Calculated properties

At the r2SCAN on HSE06 geometries level, v_N–Li_Al in wurtzite AlN (space group P6_3mc) (charge 0, spin 1/2, about Cs symmetry, nucleus: N with 4 Al at 1.84 to 1.93 Å, 3.14 Å from the atom with the most spin, mean of 2 alike) (remark: in a test radical the isotropic part was over 25% off the all-electron value) shows an a_iso(¹⁴N) of 5.99 MHz and a ¹⁴N dipolar HFCC A_dip (A∥ = A_iso + 2A_dip) of 1.55 MHz.